Simulation summary

| Crystal | Symmetry | Theory | Result |
|---|---|---|---|
| Na₂ThPuN₄ | P2/m, monoclinic | r2SCAN | me* (DOS) 7.6 m₀; effective density of states for electrons at room temperature 5.3e+20 cm⁻³; energy separation to the next conduction band of the same spin 0.39 eV; mh 1.4 m₀; density-of-states mass md* for holes 5.6 m₀; effective density of states at the valence band edge at room temperature 3.3e+20 cm⁻³ |
| KSnS₃ | P1̄, triclinic | r²SCAN+rVV10 | calculated minimum direct energy gap 1.81 eV; calculated Eg^SOC 1.61 eV |
| ordered TaGa₁.₅Al₁.₅ | P4̄m2, tetragonal | r2SCAN | first-neighbor distance r(Al–Al) 2.69 angstrom; shortest Ga–Al distance 2.69 angstrom; shortest Ta–Ga distance 2.69 angstrom |
| Pd₂AuSn₄ | R3̄m, rhombohedral | r2SCAN | cell volume per atom 22.0 Å³ per atom |
| ScNiP | P2₁/m, monoclinic | r2SCAN | mean Bader atomic volume of scandium 10.0 Å^3; mean Bader atomic volume of nickel 12.7 Å^3; mean Bader atomic volume of phosphorus 18.7 Å^3 |
| La₂EuS₄ | I4̄2d, tetragonal | r2SCAN | shortest La–S distance 2.92 angstrom; shortest Eu–S distance 2.95 angstrom |
| Bi₂Cu₂ZrO₄Se₂ | I4/mmm, tetragonal | r2SCAN | formation energy per atom -1.49 eV/atom |
| Co₂P₂O₇·2H₂O | P2₁/c, monoclinic | r²SCAN+U | average Co Bader charge 1.50 e; average H Bader charge 0.63 e; average P Bader charge 3.87 e; average O Bader charge -1.47 e |
| K₂Bi₂Al₂O₇ | P3̄m1, trigonal | r2SCAN | VB1–VB2 splitting 0.03 eV |
| TlFeAlF₆ | C2, monoclinic | HSE06 | calculated minimum direct energy gap 4.01 eV; calculated Eg^SOC 3.84 eV |
| Ag₄Au₂Sn | C2/m, monoclinic | r2SCAN | N(EF) with SOC 0.22 per eV per atom |
| ScNb2Ni9 | P4/mmm | r2SCAN | compression modulus 201 GPa |
| Ta₃V₃Sb₂ | R32, rhombohedral | r2SCAN | abs. cross section per particle volume (small sphere in water, 400–700 nm) 12 μm²/μm³; abs. cross section per particle volume (small sphere in water, 700–1350 nm) 3.6 μm²/μm³ |
| HfZr2Ni | Cmcm | r2SCAN | hyperbolic bandwidth 0.00 eV; average interband dielectric loss factor ε″ over the 800–2500 nm band 49 |
| La2NiSi | R3m | r2SCAN | interband ε2 at 3 eV 10; interband ε2 at 5 eV 6.6 |
| Ac₂InCrS₆ | P2₁/c, monoclinic | r2SCAN | absolute value of eQV_zz/h at the chromium nucleus 8.13 MHz; highest-frequency Cr NQR line 4.08 MHz; EFG Vzz (Ac) -12.9 ×10²¹ V/m²; asymmetry parameter η of the Ac EFG tensor 0.43 |